First-principles data

| compound | symmetry | system | functional | remark | surface energy γ [J/m²] |
|---|---|---|---|---|---|
| Pb3Cd2Se5 | C2/m | (010) facet, 6.0 Å film | PET-MAD-S 1.6 (machine-learned potential) | - | 0.16 |
| Li3As | Pm-3m | (111) facet, 9.1 Å film | r²SCAN | doubtful: it includes the strain energy of another functional's geometry | 0.43 |